Calculated properties

VP4O12 in P21, #4 by DFT-HSE06 => calculated E_g (direct) 3.14 eV